| Compound | Space group | Case | Functional | Remark | Result |
|---|---|---|---|---|---|
| In-Ga-Zn oxide (amorphous, 1:4:1 metal atomic ratio) | - | O atom (bonded to 2 Ga; to 3 Ga without the defect; 1.55 Å from the defect) at interstitial H (charge -1; as a hydroxyl; nearest metals Ga at 2.2 Å, Ga at 2.7 Å, Ga at 2.7 Å, Ga at 2.8 Å and In at 3.0 Å) | r2SCAN | not checked against measurements; a learned potential made the glass; metals trap two of the electrons, and in HSE06 such forms are almost never as stable as charge +1; includes a lasting rearrangement of the glass; without the cell's charged background, about 0.2 eV higher per unit of positive charge; with the core hole its sign may differ | O 1s binding energy shift without final-state effects, relative to the O average in the defect-free film -0.46 eV; defect-induced initial-state shift in the O 1s binding energy of the same atom -0.46 eV |
| 2H-WSe₂:Cl (P63/mmc, [Cl] = 6.7×10²⁰ cm⁻³, 2.08% of Se sites) | - | bulk layered material, ordered neutral dopants, lattice constants fixed at pristine r2SCAN+rVV10 values, SOC neglected | TASK on r2SCAN+rVV10 geometries | the same calculation in HSE06 missed its lab check | free-carrier optical mass for light polarised along c (rigid-band host, equal electron concentration) 0.722 m₀; in-plane (⊥ c) electron optical mass for the rigid-band host at equal carrier concentration 0.514 m₀ |
| α-cristobalite SiO2(101) with 4.9 single silanols per nm² | - | reaction O-SnMe(NMe2)2* + O3 → O-Sn(NMe2)2(OOOMe)* (oxidant's insertion; following O-H* + SnMe(NMe2)3 → O-SnMe(NMe2)2* + HNMe2; the grafted Sn is bonded to one O of the surface), 1.63 nm² cell | RPBE//r2SCAN+rVV10 | not checked against measurements; the surface has already gained unpaired spins | adsorption energy prior to reaction, negative for binding -0.22 eV |
| Zn-doped AlAs (F-43m, 3.4×10²⁰ cm⁻³, 1.56% of Al sites substituted) | - | regularly spaced neutral dopants, constrained to the pristine r2SCAN cell, no SO coupling | r2SCAN | not checked against measurements | calculated host bandgap before doping 1.808 eV |
| reaction Ir(EtCp)(chd)* → Ir(cyclo[CH2CHCHCHCHCH])(EtCp)* + H* on Ir(211) precovered with 1.6 (EtCp) per nm² | - | 1.82 nm² cell, chd: 1,3-cyclohexadiene | RPBE//rev-vdW-DF2 | it binds differently on the clean surface; the clean surface's value is doubtful | transition-state energy relative to that on the clean surface, both referenced to the gas phase 3.69 eV |
| baddeleyite-type hafnium dioxide | - | oxygen divacancy, O sites: CN = 4 to Hf, d_avg = 2.20 Å, and CN = 4 to Hf, d_avg = 2.20 Å, M = 1 μB (q = -1), 0 μB (q = -2) | r2SCAN | the spin is unsure; such energies were too low in their lab check | vertical electron photoionization energy of the defect in charge state -2 0.69 eV |
| zinc-blende InP | F-43m | Sn on In's site next to interstitial H, charge 0, C3v symmetry, local vibrational mode: the highest of 4, mainly a stretch of P-H | HSE06 at r2SCAN's lattice | - | harmonic frequency calculated in the 64-atom host supercell with one k-point 2213 cm-1 |
| vacant N site near the boundary between Al₂O₃ and Al₀.₂₅Ga₀.₇₅N(0001) | - | Al₀.₂₅Ga₀.₇₅N (0001̄) N-face against Al₂O₃, interface 2, 3.5 Å into Al₀.₂₅Ga₀.₇₅N, site bonded to 4 Ga | HSE06 | one site in one model; this method missed its lab check | U_eff (q = +1) 2.45 eV; U_eff (q = 0) -0.04 eV |
| Na/Ta(110) (single adatom) | - | - | transition-state theory on PBEsol | the same calculation in r2SCAN+rVV10 missed its lab check on barriers; the prefactor is assumed, and may be tenfold off; only a scale, as the barrier is under 3 kT | rate constant k_hop(25 °C) per path, easiest direction 1.7e+12 s⁻¹; rate constant k_hop(100 °C) per path, easiest direction 2.7e+12 s⁻¹; rate constant k_hop(250 °C) per path, easiest direction 5.1e+12 s⁻¹; rate constant k_hop(400 °C) per path, easiest direction 7.8e+12 s⁻¹ |
| oxidative attack of HO₂⁻ on the Si–Si bond of the Si(OH)₃–SiH₂SiH₃ cluster model of Si in water | - | 3 more waters included explicitly, 1 mol dm⁻³ etchant, oxidation proceeds stepwise | ωB97M-V/C-PCM//B3LYP-D4 | this method missed its lab check | Gibbs free energy barrier at 25 °C (largest rise from the reactants or any preceding minimum) 35.4 kJ mol⁻¹; log10 of the Eyring rate constant per bond (s⁻¹) at 25 °C and 1 M etchant 6.6 |
| (111) face of bare platinum | - | ordered monolayer of the carboxylic acid C13H10O2 (R-COOH → RCOO* + ½ H2, R = biphenyl-4-yl), coverage 3.75 molecules nm⁻², 1 per surface cell | rev-vdW-DF2 | not checked against measurements | energy change per molecule on reaction of the gas with the uncoated surface (negative if energy is released) -0.78 eV; area-normalized reaction energy with respect to the uncoated substrate and the vapor (negative values favorable) -2.9 eV/nm²; substrate work function before coating 5.99 eV |
| monoclinic gallia | - | Al atom occupying a Ga lattice site next to a Li atom occupying a Ga lattice site, charge 0, spin 1, on the Ga site with 4 O at a mean 1.84 Å and the Ga site with 6 O at a mean 2.00 Å, about C1 symmetry, nucleus: Ga with 4 O at 1.81 to 1.89 Å, 1.89 Å from the atom with the most spin | HSE06 | the isotropic part lacks core polarization | ⁶⁹Ga principal hyperfine coupling constant (smallest in magnitude) -39.1 MHz; intermediate-magnitude principal value of the ⁶⁹Ga hyperfine tensor -40.6 MHz; largest-magnitude principal value of the ⁶⁹Ga hyperfine tensor -41.5 MHz |
| amorphous ZrO₂ network | - | reaction Zr-O + HBr → Zr-Br + H-O of one molecule with one Zr-O bond, scission of a representative 2.18 Å bond, with 7 O around the attacked zirconium and 3 Zr around the leaving oxygen, whose other bonds lie 102° and 103° from it | transition-state theory on r2SCAN+rVV10 | not checked against measurements; a learned potential made the glass; other bonds change too; may be several orders of magnitude too high; the search is unsure in glasses with a metal; the attacked bond doesn't fully break; no tunnelling or back reaction | log10 rate coefficient (s⁻¹, molecule already at the bond, 25 °C) 10.3; common logarithm of the rate per bond in s⁻¹ at sorption equilibrium with 1 bar of gas at 25 °C -68.2 |
| zinc-blende GaAs | F-43m | C on As's site next to a vacancy of Ga, net spin 0 μB at charge 0 and 1 μB at charge -1, in a metastable form at charge -1 | r2SCAN | the same atoms are lower as another defect; the pair isn't bound at some charges; other motions may carry the capture; one vibration describes it poorly; such barriers missed their lab check, and real ones can be far lower | Marcus hole-capture barrier, q = -1 0.12 eV |
| hydroxylated h-La₂O₃(0001) slab carrying 10.0 OH groups per nm² | - | band of the O-H stretch of weakly hydrogen-bonded OH bonded to three La (the higher in wavenumber of 2 such; one mode per cell) at the reacting site after the step O-HfCl3* + H2O → O-HfCl2(OH)* + HCl (earlier: HfCl4 binds at O-H and loses Cl as HCl), 1.2 nm² supercell | r2SCAN+rVV10 | such values missed their lab check in r2SCAN+rVV10; one of several forms of this termination; the product may have lower forms; rough for a hydrogen-bonded group | Morse-corrected vibrational frequency 3543 cm-1 |
| near-interface H_i at the InP(001)/pseudomorphic In₀.₅Ga₀.₅As interface | - | 3.4 Å deep on the InP side of interface 1, q = +1 bonds to 1 P, q = -1 bonds to 1 In | TASK | one site in one model; one charge is only metastable; its depth differs with its charge; the same calculation in HSE06 missed its lab check | +1/0 trap level above the In₀.₅Ga₀.₅As valence band edge 1.11 eV |
| a regular Si-Si bond near the interface of SiO2 on Si0.5Ge0.5(001) strained to Si | - | 1.6 Å into the Si0.5Ge0.5 from interface 1, total charge 0, reaction: Si-Si + NH3 → Si-NH2 + H-Si | HISS | one path at one site in one model; the bonds that change differ from those named; an end point may not be fully relaxed; not checked against measurements | apparent activation energy relative to the separated neutral site and gas-phase NH₃ 3.15 eV; final-state energy, EFS, with the bare neutral site and NH₃ in the gas phase as the energy zero 1.25 eV |
| In-Ga-Zn oxide (amorphous, 3:1:1 metal atomic ratio) | - | O atom (bonded to 3 In and 1 Ga; to 3 In, 1 Ga and 1 Zn without the defect; 4.00 Å from the defect) at an O vacancy (charge 0; the missing O was bonded to 4 In; nearest metals In at 1.9 Å, In at 2.3 Å, In at 2.6 Å, In at 2.6 Å and In at 2.8 Å) | HSE06 on r2SCAN geometries | such values missed their lab check; a learned potential made the glass; it may ionize in a larger cell | ¹⁷O quadrupolar coupling constant C_Q 2.05 MHz |
| isolated Al_ad on Cu(111) (biaxial tension, ε = 3%) | - | - | transition-state theory on PBEsol with r2SCAN+rVV10's prefactor | not checked against measurements; only a scale, as the barrier is under 3 kT | rate constant k_hop(25 °C) per path, easiest direction 5.3e+11 s⁻¹; rate constant k_hop(100 °C) per path, easiest direction 7.3e+11 s⁻¹; rate constant k_hop(250 °C) per path, easiest direction 1e+12 s⁻¹; rate constant k_hop(400 °C) per path, easiest direction 1.3e+12 s⁻¹ |
| fluorite calcium difluoride | - | Ag interstitial, in the lowest-lying minimum on its diffusion path | r2SCAN | depends on the cell's size; not checked against measurements | relaxation volume of the defect with charge +1, electron chemical potential at the VBM 16.9 Å3; relaxation volume of the defect with charge +1, electron chemical potential at the CBM 27.7 Å3 |
| titanium disilicide (TiSi₂) | Cmcm | K atom occupying a Si lattice site, most stable of the symmetry-inequivalent sites | PBEsol on r2SCAN geometries | not checked against measurements | K impurity formation energy, referenced to bulk K and bulk Si 5.50 eV |
| In-Ga-Zn oxide (amorphous, 5:1:3 metal atomic ratio) | - | Ga atom (bonded to 5 O; 3.67 Å from the defect) at an O vacancy holding one H (charge -1; as H on metal; the missing O was bonded to 3 In and 1 Zn; nearest metals In at 1.6 Å, In at 2.0 Å, Zn at 2.1 Å, In at 2.7 Å and In at 3.4 Å) | HSE06 on r2SCAN geometries | such values missed their lab check; a learned potential made the glass; it may ionize in a larger cell; metals trap two of the electrons, and in HSE06 such forms are almost never as stable as charge +1 | C_Q (e²qQ/h) of ⁷¹Ga -25.6 MHz |
| the reaction MoO(CH2CHCH2)* → MoO* + CH2CHCH2* on Mo(111) | - | - | harmonic transition-state theory on rev-vdW-DF2 | this method missed its lab check on barriers; DFT didn't follow the whole path | log10 of the forward rate coefficient in s⁻¹ at 200 °C 7.6; log10 of the forward rate coefficient in s⁻¹ at 300 °C 8.7; log10 of the forward rate coefficient in s⁻¹ at 400 °C 9.5; log10 of the reverse rate constant in s⁻¹ at 300 °C, per site at unit coverages 9.9 |
| periclase (magnesia) | - | Al interstitial, net charge +1 e | PBEsol (partly with r2SCAN force constants) + T-matrix | not checked against measurements; the defect's scattering is probably a little low; a charged defect's resonance can depend on the cell's size | minimum resonant phonon-scattering frequency, sharp or broad, from the phase shifts δ(ω) 3.9 THz |
| single N atom inserted into amorphous Ta₄N | - | results from individual cells averaged | r2SCAN | not checked against measurements; exchange with the host's own atoms wasn't searched, and may be easier; a learned potential made the glass | zero-point correction to the activation energy of permeation from N₂ gas -0.01 eV; zero-point shift in the diffusion activation energy -0.03 eV |
| GaAl3P4 | P-43m | interstitial Pd, an ordered alloy | HSE06 | - | minimum Pd–Al interatomic distance in charge state +1 2.51 Å |
| reaction Al(CH3)3* → Al(CH3)2* + CH3* on Al-terminated RuAl(100) precovered with 1.2 (EtCp) per nm² | - | 1.61 nm² surface supercell | rev-vdW-DF2 | this method missed its lab check on clean surfaces' barriers; the barrier may be too high, as the path starts above the reactants' lowest state; the saddle has no imaginary mode on a rigid slab; the layer rearranges into a higher form than its reference, and a lower one may exist; the search may have missed a lower arrangement of the layer; the clean surface's cell may differ in width | transition-state energy relative to that on the clean surface, both referenced to the gas phase -0.40 eV |
| In-Ga-Zn oxide (amorphous, 4:1:1 metal atomic ratio) | - | O atom (bonded to 2 Ga and 1 Zn; 3.42 Å from the defect) at an O vacancy holding one H (charge +1; as H on metal; the missing O was bonded to 2 In, 1 Ga and 1 Zn; nearest metals Ga at 1.6 Å, Zn at 2.1 Å, In at 2.4 Å, In at 2.5 Å and Ga at 3.2 Å) | r2SCAN | not checked against measurements; a learned potential made the glass; without the cell's charged background, about 0.2 eV higher per unit of positive charge; with the core hole its sign may differ | O 1s binding energy shift without final-state effects, relative to the O average in the defect-free film 0.34 eV; defect-induced initial-state shift in the O 1s binding energy of the same atom 0.00 eV |
| the reaction Rh(hfac)(CO)2* → Rh(CO)2* + hfac* on Rh(211) precovered with 1.1 hfac per nm² | - | 1.78 nm² cell, hfac: hexafluoroacetylacetonate | harmonic transition-state theory on optB88-vdW//rev-vdW-DF2 | the same calculation in rev-vdW-DF2 missed its lab check on clean surfaces' barriers; DFT didn't follow the whole path; may be too fast, as any rise to the separated fragments isn't counted | log10 of the forward rate coefficient in s⁻¹ at 200 °C -1.3; log10 of the forward rate coefficient in s⁻¹ at 300 °C 1.3; log10 of the forward rate coefficient in s⁻¹ at 400 °C 3.2; base-10 logarithm of the reaction probability per incident gas molecule at 300 °C, if not blocked by the layer 0.0 |
| reaction between H₃PO₄ and Ti(OH)₃(OTiF₂(OH)) forming TiF₂(OH)(OP(O)(OH)₂) and Ti(OH)₄ in aqueous solution | - | 1 mol dm⁻³ in pure water, undissociated forms, no explicit solvent | r2SCAN-D4/SMD//B3LYP-D4 | checked against only a few measurements | reaction free energy at 25 °C 14.8 kJ mol⁻¹ |
| Ti-O bond breaking by OH⁻(aq) in TiO₂ modeled as a Ti(OH)₃-OTi(OH)₃ cluster | - | hydrolysis reaction, 6 additional explicit waters, etchant concentration 1 mol/L | LC-ωPBE-D3(BJ)/SMD//B3LYP-D4 | this method missed its lab check; the metal has fewer neighbors than in many solids, so may react far more easily than its film; the metal may hold too few waters; ωB97M-V's barriers on metals are below measured ones; forms with a further bridge, which can be much lower, were left out | Gibbs free energy barrier at 25 °C (largest rise from the reactants or any preceding minimum) 38.6 kJ mol⁻¹; log10 of the Eyring rate constant per bond (s⁻¹) at 25 °C and 1 M etchant 6.0 |
| CoSi2 | Fm-3m | randomly placed Al atoms on Si sites, 12.1 per 100 lattice sites, or 18% of the Si sites | PBEsol | - | typical nearest-neighbour Al–Al separation 2.72 Å; typical shortest Al–Co distance for each Al atom 2.35 Å; typical shortest Al–Si distance for each Al atom 2.65 Å; typical nearest-neighbour Co–Co separation 3.69 Å; typical shortest Co–Si distance for each Co atom 2.28 Å; typical nearest-neighbour Si–Si separation 2.65 Å |